We ran optB88-vdW on a (110)-oriented Heusler VRu2Ga surface (t_film = 8.4 Å) (remark: doubtful: it includes the strain energy of another functional's geometry) and found that its surface energy is 2.5 J/m2. We ran r2SCAN on Nb6Zn7 (R-3m) and found that its lattice constant a is 5.049 Å and its lattice constant c is 27.28 Å. We ran PBEsol+U on a (001)-oriented CoVO4 surface (C2/m) (t_film = 5.9 Å) and found that its computed band gap is 0.0 eV. We ran HSE06 on a Bi dopant on a Se site in a sheet of Si2Se (site fraction 1/16) and found that its lattice constant a is 3.624 Å, its lattice constant b is 3.912 Å, its height between the outermost atoms is 7.449 Å, its mean distance from the doped site to its 2 nearest neighbours is 2.651 Å and its change in area per atom is 0.418 %. When Mn substituting for Mo (4-fold site) in MoRuCoSi3 (R3m) (1 in 6) is calculated with HSEsol, the density of states within about 0.4 eV of the Fermi level is 0.235 states/eV per atom. When a (100)-oriented YRuSn3 surface (I4mm) (t_film = 4.7 Å) is calculated with PBEsol (remark: doubtful: the cells may differ in a second way, such as a distortion that only some of them made, so their differences needn't come from the stated change), the density of states within about 0.2 eV of the Fermi level is 0.568 states/eV per atom. We ran LDA on Ca2ZrPd9 (P4/mmm) and found that its density of states within about 0.4 eV of the Fermi level is 0.702 states/eV per atom. When a neutral N vacancy (next to 3 Nb and 3 Ta) in Ta3Nb2N5 (P-6m2) (40 atoms per supercell) is calculated with r2SCAN+SOC, the density of states within about 0.4 eV of the Fermi level is 0.166 states/eV per atom. When a (110)-oriented La8Zn surface (I4/mmm) (t_film = 15.1 Å) is calculated with vdW-DF, the work function is 2.0 eV. We ran r2SCAN on a (11-20)-oriented Pt2Pd7 surface (P-31m) (t_film = 9.5 Å) and found that its work function is 5.1 eV. When a Se dopant on a Te site in RhTe6Br3 (R-3c) (4.17% Se doping) is calculated with r2SCAN+D3(BJ), the lattice constant a is 14.76 Å, the lattice constant c is 9.785 Å, the mean distance from the doped site to its 4 nearest neighbours is 2.737 Å and the change in volume per atom is -0.631 %. We ran HSE06 on a neutral Mg vacancy (site 2 of 2) in MgZnSe2 (Cm) (+0.8% biaxial strain in the (10-10) plane (cubic {211}), 32-atom supercell, referenced to the pure elements) (remark: doubtful: it includes the strain energy of another functional's geometry) and found that its formation energy is 5.9 eV.